InGaZnO4 (amorphous, quench rate = 3 K/ps), O atom (bonded to 1 In and 2 Ga; 3.73 Å from the defect) at interstitial H (charge +1; as a hydroxyl; nearest metals Zn at 2.4 Å, Zn at 2.5 Å, In at 2.6 Å, In at 2.8 Å and Ga at 3.3 Å) | r²SCAN (remark: such values missed their lab check; a learned potential made the glass) | NQCC C_Q for ¹⁷O 6.05 MHz | electric field gradient asymmetry parameter 0.08